First-principles data

AgCuO2 (space group C2/m), element: Li; the filling of voids (a learned potential's choice of filling); number of Li atoms inserted per formula unit: 1
Ca2Mn3O8 (space group C2/m); the filling of voids (a learned potential's choice of filling); number of Li atoms inserted per formula unit: 1
MnO$_{2}$ (space group R$\bar{3}$m), element: Li; the filling of voids (a learned potential's choice of filling); number of Li atoms inserted per formula unit: 1
MgCr$_{2}$O$_{7}$ (space group C2), element: Li; the filling of voids (a learned potential's choice of filling); number of Li atoms inserted per formula unit: 1
murdochite-type Mg$_{6}$MnO$_{8}$; the filling of voids (the only filling that fitted); number of Li atoms inserted per formula unit: 1
NiCr(BO$_{3}$)$_{2}$ (space group R$\bar{3}$), element: Li; the filling of voids (a learned potential's choice of filling); number of Li atoms inserted per formula unit: 1
FeScNbO$_{6}$ (space group P1), element: Li; the filling of voids (a learned potential's choice of filling); number of Li atoms inserted per formula unit: 1
CuMn$_{2}$O$_{5}$ (space group P$\bar{1}$), element: Li; the filling of voids (a learned potential's choice of filling); number of Li atoms inserted per formula unit: 0.5